{"compound": "Ca3(PO4)2", "space_group": "R-3m", "system": "F on O's site, site 6c at 0 0 0.32", "method": "DD-RSH-CAM", "E(+/-) - E_VBM [eV]": 6.60, "E_CBM - E(+/-) [eV]": 2.95}
{"compound": "orthorhombic BiSbSe3", "space_group": "Pnma", "system": "N on Se's site, site 4c at 0.21 0.25 0.3", "method": "HSE", "E(3+/-) - E_VBM [eV]": 0.31, "E_CBM - E(3+/-) [eV]": 1.03}
{"compound": "diantimony trisulfide (Sb2S3)", "space_group": "P-1", "system": "phosphorus substituting for sulfur (PS), site 2i at 0.28 0.43 0.61", "method": "r2SCAN+rVV10 with HSE06 band edges", "E(+/-) - E_VBM [eV]": 1.09, "E_CBM - E(+/-) [eV]": 1.35}
{"compound": "α-aluminum(III) oxide", "system": "defect pair of titanium substituting for aluminum and lanthanum substituting for aluminum (TiAl–LaAl)", "method": "PBE0", "E(3+/2+) - E_VBM [eV]": 0.45, "E(2+/+) - E_VBM [eV]": 0.83, "E(+/0) - E_VBM [eV]": 4.63, "E(0/-) - E_VBM [eV]": 6.54, "E(-/2-) - E_VBM [eV]": 8.42}
{"compound": "monoclinic hafnium(IV) oxide", "system": "defect pair of silicon substituting for hafnium and scandium substituting for hafnium (SiHf–ScHf)", "method": "PBE0", "remark": "some electrons of Sc_Hf–Si_Hf(-3) may be the host's own", "E(2-/3-) - E_VBM [eV]": 5.70}
{"compound": "InZnAsTe", "space_group": "R3m", "system": "iron substituting for zinc (FeZn)", "method": "r2SCAN+rVV10 with HSE06 band edges", "remark": "further charges may be stable", "E(+/0) - E_VBM [eV]": 0.28, "E_CBM - E(+/0) [eV]": 0.74}
{"compound": "beta-Ga2O3", "space_group": "C2/m", "system": "F on O's site next to interstitial O", "method": "HSE", "remark": "the host may rearrange around F_O–O_i(+2); the host may rearrange around F_O–O_i(+1)", "E(2+/+) - E_VBM [eV]": 1.08, "E_CBM - E(2+/+) [eV]": 3.10}
{"compound": "ThCuTlSe3", "space_group": "Cmcm", "system": "selenium vacancy (VSe), site 8f at 0 0.37 0.57", "method": "r2SCAN+rVV10 with HSE06 band edges", "remark": "further charges may be stable", "E(2+/+) - E_VBM [eV]": 0.96, "E_CBM - E(2+/+) [eV]": 1.30, "E(+/0) - E_VBM [eV]": 1.18, "E_CBM - E(+/0) [eV]": 1.08, "E(0/2-) - E_VBM [eV]": 2.04, "E_CBM - E(0/2-) [eV]": 0.22}